Simulation summary

crystal & space group & case & method & remark & result \\
\hline
ZnMg3Ba4Ge4 & Imm2, orthorhombic & - & SevenNet-0 (machine-learned potential) & - & volume 31 A^3/atom \\
Mn4Sc4SiGe3 & Pm, monoclinic & - & HSE06 & not the ground state & volume 18 A^3/atom \\
Zn2Cd2SSe3 & R3m, rhombohedral & Te atom occupying a Se lattice site (next to 4 Zn), on 1 of 12 sublattice sites & r2SCAN & - & lattice parameter a 4.127 angstrom; c 41.04 angstrom; average distance from the dopant site to its 4 nearest neighbors 2.607 angstrom; relative change in volume per atom 1.551 % \\
Ni2SrF6 & P-31m, trigonal & - & HSE06 & doubtful & electron effective mass m* 6.30 mₑ \\
full-Heusler GaCo2Fe & - & Ge atom occupying a Fe lattice site, on 1 of 8 sublattice sites & PBEsol & - & ΔE_sub 0.0 eV \\
Pt3Sr & C2/m, monoclinic & - & r2SCAN+D3(BJ)-ATM & - & average DOS within approximately ±0.4 eV of the Fermi level 0.545 states/eV per atom \\
NiPd2 & I4/mmm, tetragonal & - & r2SCAN & - & average DOS within approximately ±0.2 eV of the Fermi level 0.915 states/eV per atom; ⟨vF⟩ 3.931 10⁵ m/s; spin polarization P close to the Fermi level -74.01 %; highest spin magnetic moment among all atomic sites 1.069 μ_B \\
ZnHf2N & R-3m, rhombohedral & - & HSE06 & - & average DOS within approximately ±0.2 eV of the Fermi level 0.292 states/eV per atom; ⟨vF⟩ 5.820 10⁵ m/s \\
Na2PdO3 & C2/m & Ca substituting for Na (site 2 of 3), 1 in 12 & HSE06 & doubtful: a missing or small moment may come from starting with too little spin, or none & calculated maximum bandgap in the neighbourhood of the Fermi energy 2.433 eV; calculated energy of the lowest unoccupied state relative to the highest occupied state 0.000 eV \\
AuTe2Cl & Cm, monoclinic & (010) surface, thickness t = 6.0 Å & r2SCAN & - & avg. NN distance rNN 2.562 angstrom; distance between the top and bottom atomic planes of the slab 6.224 angstrom; minimum distance between any two atoms 2.315 angstrom \\
Sc5NO5 & C2/m, monoclinic & neutral Sc vacancy (site 3 of 3), 33-atom supercell & HSE06 & - & average DOS within approximately ±0.4 eV of the Fermi level 0.170 states/eV per atom \\
Al4Ga2Ba & - & thin film exposing the (110) face, film thickness ~9 Å, plane indexed on the ordered lattice & optB88-vdW & doubtful & average DOS within approximately ±0.2 eV of the Fermi level 0.367 states/eV per atom \\